DFT results

According to DFT-r2SCAN, austinite calcium zinc arsenate hydroxide has a rigidity modulus of 48 GPa and a Young modulus of 122 GPa. At the DFT-r2SCAN level, SnNb5 (space group #65) shows a rigidity modulus of 54 GPa and a Young modulus of 147 GPa. According to DFT-r2SCAN, Re2AlSi3 (space group P4mm) has a rigidity modulus of 153 GPa and a Young modulus of 377 GPa. At the DFT-r2SCAN level, In4Ag2Sc (space group #123) shows a rigidity modulus of 30 GPa and a Young modulus of 80 GPa. According to DFT-r2SCAN, W7Hf (space group #123) has a rigidity modulus of 129 GPa and a Young modulus of 335 GPa. According to DFT-r2SCAN, Nb3Te2 (space group #139) has a rigidity modulus of 25 GPa and a Young modulus of 65 GPa. According to DFT-r2SCAN, MnY2Si2 (space group #12) has a rigidity modulus of 70 GPa and a Young modulus of 167 GPa. At the DFT-r2SCAN level, RhGdTe (space group #216) shows a rigidity modulus of 46 GPa and a Young modulus of 120 GPa. According to r²SCAN+rVV10, Cu2SiTe3 (space group #9) has a rigidity modulus of 29 GPa and a Young modulus of 75 GPa. According to DFT-r2SCAN, Cu6Zn2Ge (space group P-1) has a rigidity modulus of 34 GPa and a Young modulus of 94 GPa. According to DFT-r2SCAN, Ru6Zr5Mg (space group #164) has a rigidity modulus of 85 GPa and a Young modulus of 222 GPa. According to DFT-r2SCAN, Ba3Lu4O9 (space group R3) has a rigidity modulus of 58 GPa and a Young modulus of 149 GPa.